With HISS, we obtain for a Si vacancy defect near the (111) Si/SiO<sub>2</sub> interface (3.8 Å into the Si from interface 2, at a site bonded to 4 Si, Fermi level at the VBM of Si, against Si) (remark: one site in one model; not checked against measurements) an E<sub>f</sub> (q = -2) of 7.10 eV. With RPBE//rev-vdW-DF2, we obtain for HCOO on acac-precovered Rh(211) (1.7 acac/nm²) (1.78 nm² cell, acac: acetylacetonate) (remark: the same calculation in rev-vdW-DF2 missed its lab check on clean surfaces) an E<sub>f</sub> [H<sub>2</sub>O(g)/CH<sub>4</sub>(g)/H<sub>2</sub>(g) reference] of 1.51 eV. Calculations on SiH2CH3 adsorbed on Si-terminated IrSi(011) (axes b < a < c) precovered with 7.6 Si per nm² (1.57 nm² cell) with RPBE//rev-vdW-DF2 (remark: the same calculation in rev-vdW-DF2 missed its lab check on clean surfaces) yield an E<sub>f</sub> [CH<sub>4</sub>(g)/SiH<sub>4</sub>(g)/H<sub>2</sub>(g) reference] of 0.08 eV and an adsorption energy penalty vs. the clean surface (positive = weaker binding) of 0.65 eV. Calculations on SiHI<sub>2</sub> adsorbed on the Si-terminated (111) face of CoSi<sub>2</sub> after preadsorption of 3.6 CO species per nm² (1.12 nm² cell) with r²SCAN+rVV10//rev-vdW-DF2 (remark: the same calculation in rev-vdW-DF2 missed its lab check on clean surfaces) yield an E<sub>f</sub> [HI(g)/SiH<sub>4</sub>(g)/H<sub>2</sub>(g) reference] of -2.54 eV. Calculations on H interstitial near the amorphous La<sub>2</sub>O<sub>3</sub>/amorphous SiO<sub>2</sub> interface (4.0 Å into the amorphous La2O3 from interface 1, bonded to 1 O at charge +2, bonded to 2 La at charge -1, Fermi level at the VBM of amorphous La2O3, against H2 molecules) with HISS (remark: one site in one model; the H stays a proton, with its electrons on the stack's own atoms; a charge may be bound only by the small cell; not checked against measurements) yield an E<sub>f</sub> (q = 0) of 0.71 eV. With r²SCAN+rVV10//rev-vdW-DF2, we obtain for atomic H coadsorbed with a pre-existing PF<sub>3</sub> adlayer (1.7 nm⁻²) on Si-terminated NiSi<sub>2</sub>(111) (1.15 nm² cell) (remark: the same calculation in rev-vdW-DF2 missed its lab check on clean surfaces; an adsorbed state may be short-lived) an energy of formation from H<sub>2</sub>(g) of -0.45 eV and an adsorption energy penalty vs. the clean surface (positive = weaker binding) of -0.03 eV. Calculations on interstitial O near the interface of amorphous Al2O3 on amorphous InGaZn4O7 (0.7 Å into the amorphous Al2O3 from interface 1, bonded to 1 Al + 3 Zn at charge +1, bonded to 1 Al + 1 Ga + 1 Zn at charge -2, Fermi level at the VBM of amorphous InGaZn4O7, against O2 molecules) with hybrid DFT (HSE06) (remark: one site in one model; the defect moves or rebonds away from this site; not converged with the cell's size; not checked against measurements) yield an E<sub>f</sub> (q = 0) of 1.30 eV. Calculations on SiH3SiH2SiH2 adsorbed on Ni-terminated δ-Ni2Si(100) (axes b < a < c) precovered with 13.4 Si per nm² (1.05 nm² cell) with RPBE//rev-vdW-DF2 (remark: the same calculation in rev-vdW-DF2 missed its lab check on clean surfaces; the surface itself rearranges) yield an E<sub>form</sub> using SiH<sub>4</sub> gas and H<sub>2</sub> gas as references of -0.22 eV.